First-principles data

ZrMoN2 (Pnma, no. 62)
functional: r²SCAN
rigidity modulus: 161 GPa
Young's modulus: 407 GPa